First-principles data

C12H12N4 [C2/c] | r²SCAN+rVV10 | NN H–N separation 1.01 Å | NN C–H separation 1.08 Å | first-neighbor distance r(N–N) 1.27 Å | NN C–N separation 1.36 Å
AuPt4Ni [P4/mmm] | r²SCAN | per-atom electron population of the occupied Ni(3d) states 8.7 | normalized first moment of the occupied Ni 3d projected density of states about EF -2.27 eV | per-atom electron population of the occupied Pt(5d) states 9.0 | normalized first moment of the occupied Pt 5d projected density of states about EF -3.18 eV | per-atom electron population of the occupied Au(5d) states 9.7 | normalized first moment of the occupied Au 5d projected density of states about EF -4.27 eV
Ni2Sc3Y [C2/m] | r²SCAN | plasma energy ħω_p 2.02 eV | rms band velocity at the Fermi level 2.11 ×10⁵ m/s | resistivity–mean free path product (ρλ) 27.2 ×10⁻¹⁶ Ω m² | minimum plasma frequency 1.70 eV | maximum plasma energy ħω_p 2.48 eV | resistivity–mean free path product along the best axis 18.9 ×10⁻¹⁶ Ω m²
C16H28N10O10Zn [P-1] | r²SCAN+rVV10 | theoretical energy band gap 4.07 eV
Na2FrSbS4 [I-42m] | r²SCAN+rVV10 | in-plane (ab) hole effective mass 1.7 m₀ | m*h,∥c 4.4 m₀
SnCoTb [Pnma] | r²SCAN (remark: 4f moments left out) | volume dependence of the magnetic moment, ∂ln m/∂ln V 1.07 | modulus of hydrostatic compression 75.4 GPa
Fe3Ti2Ge [P6_3/mmc] | r²SCAN | elastic stiffness constant C11 320 GPa | elastic stiffness constant C12 82.6 GPa | elastic stiffness constant C13 59.2 GPa | elastic stiffness constant C33 293 GPa | elastic stiffness constant C44 69.7 GPa
GaSc2Y [Cmcm] | r²SCAN | formation energy -0.37 eV per atom
Mn2ZnGeO6 [R3] | r²SCAN+U shifted to the HSE06 gap | zero-frequency electronic refractive index 2.44 | electronic contribution to the dielectric constant 5.95 | RI at 589 nm 3.45 | birefringence Δn at long wavelengths 0.054 | double refraction for 589 nm light 0.320 | E_onset (direct absorption, α = 1/μm) 1.99 eV
C5H4OS3 [P2_1/c] | r²SCAN+rVV10 | theoretical energy band gap 2.75 eV
Hf11Ga10 [I4/mmm] | r²SCAN | CIELAB lightness L* 78 | redness (a*) -1 | b* coordinate in CIELAB colour space 6 | C* 6
Mo4GaSe4S4 [F-43m] | r²SCAN | gallium electric field gradient (Vzz) 0.57 ×10²¹ V/m² | quadrupole asymmetry parameter for gallium 0.28 | absolute value of the nuclear quadrupole coupling constant of gallium 2.34 MHz | highest zero-field quadrupole resonance frequency of the Ga nuclei 1.18 MHz | molybdenum electric field gradient (Vzz) -2.87 ×10²¹ V/m² | quadrupole asymmetry parameter for molybdenum 0.50
ZnSrF4 [Cmc2_1] | HSE06 | theoretical energy band gap 6.88 eV
Ba2Mg2As3 [C2/m] | HSE06 | theoretical minimum vertical gap between the valence and conduction bands 0.95 eV | theoretical energy gap including spin-orbit interaction 0.89 eV
Ba3YRhO6 [R-3c] | HSE06 | theoretical energy band gap 3.86 eV
NbTa3Ca3N8 [R-3m] | r²SCAN | Ca 3d PDOS at EF (states/eV/Ca atom) 0.14 | Ta 5d PDOS at EF (states/eV/Ta atom) 0.50 | Nb 4d PDOS at EF (states/eV/Nb atom) 0.40 | N 2p PDOS at EF (states/eV/N atom) 0.096